Simulation summary

CeBa₆O₈ [Fm3̄m]
functional: r2SCAN
electron density of states mass: 21 m_e
effective density of conduction states at 300 K: 2.4e+21 per cm³
distance to the next conduction band: 0.32 eV
hole mass: 1.3 m_e
hole density of states mass: 4.3 m_e
effective density of valence states at 300 K: 2.3e+20 per cm³

Sc₅CuS₈ [F4̄3m]
functional: r2SCAN
electron density of states mass: 1.4 m_e
effective density of conduction states at 300 K: 4.1e+19 per cm³
distance to the next conduction band: 0.00 eV
hole mass: 2.4 m_e
hole density of states mass: 6.5 m_e
effective density of valence states at 300 K: 4.1e+20 per cm³